| Compound | Symmetry | Theory | Remark | Result |
|---|---|---|---|---|
| DyScSb | P4/nmm, no. 129 | r²SCAN+rVV10 | 4f levels left out | theoretical bandgap 0.00 eV |
| C4H2BrIN2 | Pnma, no. 62 | r²SCAN+rVV10 | - | density of states effective mass for electrons 5.1 mₑ; Nc at 300 K 2.9e+20 cm^-3; energy separation to the next conduction band 0.00 eV; effective hole mass 1.2 mₑ; hole DOS mass mdh 1.7 mₑ; effective density of states in the valence band at 300 K 5.6e+19 cm^-3 |
| YRuZn | Imma | DFT (r2SCAN) | - | 4d orbital population per Y atom (occupied states) 2.2; centroid of the occupied Y 4d PDOS (EF = 0) -2.20 eV; 4d orbital population per Ru atom (occupied states) 7.6; centroid of the occupied Ru 4d PDOS (EF = 0) -2.10 eV; 3d orbital population per Zn atom (occupied states) 9.9; centroid of the occupied Zn 3d PDOS (EF = 0) -7.29 eV |
| Sc4AuGaC2 | P-6m2, no. 187 | DFT (r2SCAN) | - | dNN(Sc–C) 2.25 Å; dNN(Sc–Au) 2.92 Å; dNN(Sc–Ga) 2.99 Å |
| Tl6SI2Cl2 | C2/m | r²SCAN+rVV10 | - | mean atomic volume 33.4 Å³/atom |
| FrTaSiS5 | P-1, no. 2 | r²SCAN+rVV10 | - | energy spacing of the two uppermost valence bands 0.09 eV |
| RaSr2Mn2Si4O14 | C2 | r²SCAN+U | - | average QTAIM atomic volume of Ra 26.6 Å^3; average QTAIM atomic volume of Sr 16.8 Å^3; average QTAIM atomic volume of Mn 8.1 Å^3; average QTAIM atomic volume of Si 2.8 Å^3; average QTAIM atomic volume of O 15.1 Å^3 |
| WMn8Ru3 | P3m1 | DFT (r2SCAN) | - | mean atomic volume 12.8 Å³/atom |
| CaIr2Zn9 | I41/amd | DFT (r2SCAN) | - | mean atomic volume 15.7 Å³/atom |
| Ba2AuBi2 | C2/m, no. 12 | r²SCAN+rVV10 | - | color coordinate L* 72; a* coordinate in CIELAB color space 0.00; colour coordinate b* 2; chroma in the CIE L*a*b* colour space 2 |
| MgTi2 | Cmcm | DFT (r2SCAN) | - | C11 180 GPa; C12 40.3 GPa; C13 24.6 GPa; C22 133 GPa; C23 38.6 GPa; C33 179 GPa |
| YbCu4Ag | F-43m, no. 216 | DFT (r2SCAN) | - | color coordinate L* 80; a* coordinate in CIELAB color space 4; colour coordinate b* 1; chroma in the CIE L*a*b* colour space 4 |
| BaLaPt2 | P4/mmm, no. 123 | DFT (r2SCAN) | - | plasma energy ħω_p 4.50 eV; root-mean-square Fermi velocity 6.24 ×10⁵ m/s; product of resistivity and mean free path 16.4 ×10⁻¹⁶ Ω m²; lowest plasma frequency ωp 3.80 eV; ħω_p (max) 4.81 eV; figure of merit ρλ along the optimal transport axis 14.4 ×10⁻¹⁶ Ω m² |
| K4Na2BiP | P-6m2, no. 187 | r²SCAN+rVV10 shifted to the HSE06 gap | - | long-wavelength refractive index 2.68; electronic part of the relative permittivity (εel) 7.19; refractive index at 589 nm 3.42; long-wavelength birefringence 0.118; birefringence (λ = 589 nm) 0.334; optical absorption edge at 1 μm⁻¹ (direct transitions only) 0.86 eV |
| WMoTe2Se2 | P3m1, no. 156 | r²SCAN shifted to the HSE06 gap with spin–orbit coupling | - | long-wavelength refractive index 3.71; electronic part of the relative permittivity (εel) 13.8; refractive index at 589 nm 4.58; long-wavelength birefringence 0.784; birefringence (λ = 589 nm) 1.274; optical absorption edge at 1 μm⁻¹ (direct transitions only) 1.47 eV |
| Gd2H2I3Br | P3m1, no. 156 | r²SCAN+rVV10 | - | modulus of the Gd atomic spin moment with SO coupling 6.86 μB |
| Rb2LiFeF6 | Fm-3m, no. 225 | r²SCAN+U | - | pressure derivative of the band gap -12.0 meV/GPa; theoretical hydrostatic deformation potential of the gap (dE_g/dlnV) 0.60 eV; theoretical change in the smallest direct energy gap per unit volumetric strain 0.60 eV; d ln M/d ln V 0.00; bulk modulus under hydrostatic loading 49.7 GPa |
| LaNi2Si | R-3m, no. 166 | DFT (r2SCAN) | - | Ni quadrupolar coupling magnitude 16.0 MHz; highest ν_NQR(Ni) 8.01 MHz; EFG tensor eigenvalue Vzz for Si 3.58 ×10²¹ V/m²; Si quadrupolar asymmetry parameter ηQ 0.00 |
| ordered CaAs0.5P0.5 | P3m1, no. 156 | r²SCAN+rVV10 | - | C11 108 GPa; C12 44.2 GPa; C13 14.7 GPa; C33 113 GPa; C44 30.5 GPa; C14 -2.8 GPa |
| CoCuGe | P4/nmm, no. 129 | DFT (r2SCAN) | - | Bader partial charge averaged over Co sites -0.11 e; Bader partial charge averaged over Cu sites 0.16 e; Bader partial charge averaged over Ge sites -0.05 e |
| Cs2Tl2Te2Se | C2/m, no. 12 | r²SCAN+rVV10 | - | wavelength of the reflectance dip 480 nm; minimum reflectance of the dip 18 % |
| BiTiS2 | P2/c | DFT (r2SCAN) | metallic, and in good metals electrons carry most of the heat | B/G ratio 3.17; speed of sound (longitudinal) 4.12 km/s; transverse sound velocity 1.94 km/s; average acoustic velocity 2.18 km/s; TD 232 K; minimum lattice thermal conductivity 0.57 W/(m K) |
| Rb3BiNp2O9 | P-3m1, no. 164 | r²SCAN+U | - | E_above_hull 20 meV/atom; density ρ 7.36 g cm⁻³ |
| ordered Ba0.25Ca0.75Mg | P4/mmm, no. 123 | DFT (r2SCAN) | - | formation enthalpy -0.05 eV per atom |
| RbInICl | R3m, no. 160 | r²SCAN+rVV10 | - | theoretical min. direct gap 2.95 eV; theoretical band gap including spin-orbit coupling 2.78 eV |
| Sr3Ca4Bi4 | Immm, no. 71 | r²SCAN+rVV10 | - | N_4d(EF) of Sr in states/(eV·Sr atom) 0.27; N_3d(EF) of Ca in states/(eV·Ca atom) 0.43; N_6s(EF) of Bi in states/(eV·Bi atom) 0.007; N_6p(EF) of Bi in states/(eV·Bi atom) 0.074 |
| Co3Ir2 | C2/m, no. 12 | DFT (r2SCAN) | - | μ_0M_s 1.31 T; degree of spin polarisation at the Fermi energy -49 % |
| ThGeSe | I4/mmm, no. 139 | DFT (r2SCAN) | - | absorption cross section per particle volume (C_abs/V) for a small sphere immersed in water, 400 to 700 nm 11 μm²/μm³; absorption cross section per particle volume (C_abs/V) for a small sphere immersed in water, 700 to 1350 nm 10 μm²/μm³ |
| La2Ni9Sb | Cmmm, no. 65 | DFT (r2SCAN) | - | theoretical band gap including spin-orbit coupling 0.00 eV |
| MnIrZn2 | P4/mmm, no. 123 | DFT (r2SCAN) | - | max. atomic-sphere spin moment ms 3.80 μB |
| Sr2Rh4Sb3 | Cmce, no. 64 | DFT (r2SCAN) | - | formation enthalpy -0.67 eV per atom |
| ordered Tl2Te0.5Se2.5 | I4/m, no. 87 | r²SCAN+rVV10 | - | Bader partial charge averaged over Tl sites 0.60 e; Bader partial charge averaged over Te sites 0.68 e; Bader partial charge averaged over Se sites -0.61 e |